{"formula": "Te4I3Cl", "sg": "Pm", "xc": "optB86b-vdW", "density [g/cm³]": 5.43, "energy above competing phases [meV/atom]": 17}
{"formula": "KCuZnHfSe4", "sg": "Ama2, No. 40", "xc": "r2SCAN+rVV10", "density [g/cm³]": 5.09, "energy above competing phases [meV/atom]": 134, "cohesive energy [eV/atom]": 4.07}
{"formula": "CsBOS", "sg": "R3m, No. 160", "xc": "r2SCAN+rVV10", "density [g/cm³]": 3.12, "energy above competing phases [meV/atom]": 62, "cohesive energy [eV/atom]": 5.03}
{"formula": "alpha-TeO2", "sg": "P41212", "xc": "r2SCAN+rVV10", "density [g/cm³]": 6.06, "energy above competing phases [meV/atom]": -64, "cohesive energy [eV/atom]": 3.85, "experimental value": "density 6.018 g/cm³ (paratellurite, X-ray), cohesive energy 241.8 kcal/mol"}
{"formula": "Zn2ScSbO6", "sg": "R3, No. 146", "xc": "r²SCAN", "density [g/cm³]": 5.89, "energy above competing phases [meV/atom]": 8, "cohesive energy [eV/atom]": 4.84}
{"formula": "Lu2Te7", "sg": "C2/m", "xc": "r2SCAN+rVV10", "density [g/cm³]": 6.86, "energy above competing phases [meV/atom]": 112, "cohesive energy [eV/atom]": 3.72, "states at Fermi level [per eV per atom]": 0.20}
{"formula": "NbO2(ClO2)", "sg": "C2, No. 5", "xc": "r2SCAN+rVV10", "density [g/cm³]": 3.52, "cohesive energy [eV/atom]": 4.75}
{"formula": "Lu2SbCl2", "sg": "P-3m1, No. 164", "xc": "r2SCAN+rVV10", "density [g/cm³]": 6.90, "energy above competing phases [meV/atom]": 127, "cohesive energy [eV/atom]": 4.69, "states at Fermi level [per eV per atom]": 0.28}
{"formula": "D03-ordered triiron aluminide", "xc": "r²SCAN", "density [g/cm³]": 6.67, "cohesive energy [eV/atom]": 4.54, "states at Fermi level [per eV per atom]": 1.13, "experimental value": "density 6750 kg/m³ (DO_3)"}
{"formula": "Hf2CdN", "sg": "P63/mmc, No. 194", "xc": "r²SCAN", "density [g/cm³]": 11.97, "cohesive energy [eV/atom]": 5.66, "states at Fermi level [per eV per atom]": 0.333}
{"formula": "Cs3Na2SnAs3", "sg": "P-62m", "xc": "r2SCAN+rVV10", "density [g/cm³]": 3.98, "energy above competing phases [meV/atom]": 98, "cohesive energy [eV/atom]": 2.46}
{"formula": "CuNi3O4", "sg": "I4/mmm, No. 139", "xc": "r²SCAN", "density [g/cm³]": 6.93, "energy above competing phases [meV/atom]": 60, "cohesive energy [eV/atom]": 4.66, "states at Fermi level [per eV per atom]": 0.45}